First-principles data

formula & space group & case & functional & result \\
\hline
Fe2Pd3 & Cmcm, #63 & +−+− spin arrangement & LDA & density of states within about 0.4 eV of the Fermi level 1.274 states/eV per atom; largest spin moment on one atom 2.740 μB; energy relative to the parallel start 148.1 meV per Fe atom \\
VPt4Se10 & C2/m, #12 & - & MVS & density of states within about 0.4 eV of the Fermi level 0.278 states/eV per atom; spin polarisation near the Fermi level 61.03 %; largest spin moment on one atom 1.522 μB \\
Nb3Si5C8 & P3m1, #156 & - & GGA-PBEsol & density of states within about 0.4 eV of the Fermi level 0.350 states/eV per atom \\
MoPt3NiSi7 & Pmm2, #25 & - & vdW-DF2 & density of states within about 0.4 eV of the Fermi level 0.493 states/eV per atom \\